First-principles data

[r2SCAN] amorphous InGaZnO4 (cooled at 270 K/ps), Zn atom (bonded to 4 O; 2.99 Å from the defect) at an O vacancy holding one H (charge -1; as H on metal; the missing O was bonded to 2 In and 1 Ga; nearest metals Zn at 1.7 Å, In at 2.0 Å, In at 2.5 Å, Zn at 3.0 Å and Ga at 3.5 Å) (remark: such values missed their lab check; a learned potential made the glass; it may ionize in a larger cell; metals trap two of the electrons, and in HSE06 such forms are almost never as stable as charge +1): ⁶⁷Zn quadrupolar coupling constant C_Q = 23.3 MHz, electric field gradient asymmetry parameter = 0.54